Cu$_{2}$NbO$_{24}$P$_{6}$V$_{3}$ (P1)
functional: r²SCAN+U
mean Bader effective charge Q$_{B}$ of Cu: 1.09 e
mean Bader effective charge Q$_{B}$ of Nb: 3.02 e
mean Bader effective charge Q$_{B}$ of V: 2.16 e
mean Bader effective charge Q$_{B}$ of P: 3.90 e
mean Bader effective charge Q$_{B}$ of O: -1.46 e

Br$_{5}$P (Pbcm)
functional: r²SCAN+rVV10
mean Bader effective charge Q$_{B}$ of P: 1.09 e
mean Bader effective charge Q$_{B}$ of Br: -0.22 e

AuPt$_{2}$Sc$_{3}$ (P4/mmm)
functional: r2SCAN meta-GGA
mean Bader effective charge Q$_{B}$ of Sc: 1.68 e
mean Bader effective charge Q$_{B}$ of Pt: -1.76 e
mean Bader effective charge Q$_{B}$ of Au: -1.51 e

CuIn$_{2}$Zn (Amm2)
functional: r2SCAN meta-GGA
mean Bader effective charge Q$_{B}$ of Cu: -0.36 e
mean Bader effective charge Q$_{B}$ of Zn: -0.17 e
mean Bader effective charge Q$_{B}$ of In: 0.26 e

Ag$_{2}$Ca$_{3}$Ga$_{7}$ (R$\bar{3}$m)
functional: r2SCAN meta-GGA
mean Bader effective charge Q$_{B}$ of Ca: 1.34 e
mean Bader effective charge Q$_{B}$ of Ag: -0.52 e
mean Bader effective charge Q$_{B}$ of Ga: -0.42 e

C$_{19}$H$_{17}$BrO$_{2}$ (P$\bar{1}$)
functional: r²SCAN+rVV10
mean Bader effective charge Q$_{B}$ of C: 0.08 e
mean Bader effective charge Q$_{B}$ of H: 0.05 e
mean Bader effective charge Q$_{B}$ of O: -1.19 e
mean Bader effective charge Q$_{B}$ of Br: -0.07 e

Bi25FeO40 (P23)
functional: r²SCAN+U
mean Bader effective charge Q$_{B}$ of Bi: 1.90 e
mean Bader effective charge Q$_{B}$ of Fe: 1.76 e
mean Bader effective charge Q$_{B}$ of O: -1.23 e

C24H22N4O8S2 (P-1)
functional: r²SCAN+rVV10
mean Bader effective charge Q$_{B}$ of C: 0.19 e
mean Bader effective charge Q$_{B}$ of H: 0.25 e
mean Bader effective charge Q$_{B}$ of O: -1.32 e
mean Bader effective charge Q$_{B}$ of N: -1.44 e
mean Bader effective charge Q$_{B}$ of S: 3.16 e

Au$_{2}$CaGeSn (P4/nmm)
functional: r2SCAN meta-GGA
mean Bader effective charge Q$_{B}$ of Ca: 1.48 e
mean Bader effective charge Q$_{B}$ of Au: -0.94 e
mean Bader effective charge Q$_{B}$ of Sn: 0.29 e
mean Bader effective charge Q$_{B}$ of Ge: 0.10 e

CaPd3Au2 (P6/mmm)
functional: r2SCAN meta-GGA
mean Bader effective charge Q$_{B}$ of Ca: 1.52 e
mean Bader effective charge Q$_{B}$ of Pd: -0.21 e
mean Bader effective charge Q$_{B}$ of Au: -0.45 e

Al$_{4}$FeSc$_{2}$Si$_{2}$ (I4/mmm)
functional: r2SCAN meta-GGA
mean Bader effective charge Q$_{B}$ of Sc: 1.49 e
mean Bader effective charge Q$_{B}$ of Fe: -4.41 e
mean Bader effective charge Q$_{B}$ of Al: 1.52 e
mean Bader effective charge Q$_{B}$ of Si: -2.33 e

CaAg4ZnGa2 (R-3m)
functional: r2SCAN meta-GGA
mean Bader effective charge Q$_{B}$ of Ca: 1.41 e
mean Bader effective charge Q$_{B}$ of Ag: -0.44 e
mean Bader effective charge Q$_{B}$ of Zn: 0.32 e
mean Bader effective charge Q$_{B}$ of Ga: 0.01 e

Bi$_{2}$Ga$_{2}$O$_{7}$Rb$_{2}$ (P$\bar{3}$m1)
functional: r2SCAN meta-GGA
mean Bader effective charge Q$_{B}$ of Rb: 0.87 e
mean Bader effective charge Q$_{B}$ of Bi: 1.71 e
mean Bader effective charge Q$_{B}$ of Ga: 1.94 e
mean Bader effective charge Q$_{B}$ of O: -1.29 e

C$_{24}$H$_{30}$Ho$_{2}$O$_{18}$P$_{6}$ (P$\bar{1}$)
functional: r²SCAN+rVV10
mean Bader effective charge Q$_{B}$ of Ho: 2.34 e
mean Bader effective charge Q$_{B}$ of H: 0.18 e
mean Bader effective charge Q$_{B}$ of C: -0.20 e
mean Bader effective charge Q$_{B}$ of P: 3.66 e
mean Bader effective charge Q$_{B}$ of O: -1.52 e

CaGeNNi (P4/nmm)
functional: r2SCAN meta-GGA
mean Bader effective charge Q$_{B}$ of Ca: 1.49 e
mean Bader effective charge Q$_{B}$ of Ni: -0.18 e
mean Bader effective charge Q$_{B}$ of Ge: 0.45 e
mean Bader effective charge Q$_{B}$ of N: -1.75 e

AuMgPdZn (Pmmm)
functional: r2SCAN meta-GGA
mean Bader effective charge Q$_{B}$ of Mg: 1.62 e
mean Bader effective charge Q$_{B}$ of Pd: -0.83 e
mean Bader effective charge Q$_{B}$ of Au: -1.13 e
mean Bader effective charge Q$_{B}$ of Zn: 0.35 e